Calculated properties

Task: estimate the DFT-r2SCAN result for substitutional gallium on the chromium site (GaCr) in AlB2-type chromium diboride [P6/mmm] (1-in-8 replacement).
Answer: substitution energy 3.3 eV

Q: What does r2SCAN+D3(BJ)-ATM give for substitutional antimony on the sulfur site (SbS) in In4HgP4S [R3m] (1-in-4 replacement)?
A: The substitution energy is 2.0 eV.